Simulation summary

| Compound | Case | Method | Remark | Result |
|---|---|---|---|---|
| CH3CH2CH2CH2 adsorbed on Rh(100) | - | rev-vdW-DF2 | this method missed its lab check | ΔE$_{f}$ [CH$_{4}$(g)/H$_{2}$(g) reference] 1.88 eV |
| CH3CHOH adsorbed on Ir(111) precovered with 1.9 (MeCp) per nm² | 1.61 nm² cell | optB88-vdW//rev-vdW-DF2 | the same calculation in rev-vdW-DF2 missed its lab check on clean surfaces | formation energy relative to CH$_{4}$(g), H$_{2}$O(g) and H$_{2}$(g) 1.20 eV |